{"compound": "NiSi", "space_group": "Pnma", "system": "decohesion between adjacent (010) planes, MnP-type cell with c > a > b, cleaved at a 1.67 Å layer spacing, leaving Ni and Si atoms topmost on each of the two surfaces", "method": "r2SCAN meta-GGA", "broken-bond density [per nm²]": 42.2, "longitudinal elastic constant normal to the plane [GPa]": 242}
{"compound": "C", "space_group": "Fd3̄m", "system": "decohesion between adjacent (111) planes, split where the atomic layer spacing is 1.54 Å", "method": "r2SCAN meta-GGA", "broken-bond density [per nm²]": 18.2, "longitudinal elastic constant normal to the plane [GPa]": 1240}
{"compound": "Nb", "space_group": "Im3̄m", "system": "decohesion between adjacent (110) planes, split where the atomic layer spacing is 2.34 Å", "method": "r2SCAN meta-GGA", "broken-bond density [per nm²]": 51.8, "longitudinal elastic constant normal to the plane [GPa]": 205}
{"compound": "Ru", "space_group": "P63/mmc", "system": "cleavage on the (10-11) plane, cut between atomic planes 1.71 Å apart", "method": "r2SCAN meta-GGA", "broken-bond density [per nm²]": 53.2, "longitudinal elastic constant normal to the plane [GPa]": 602}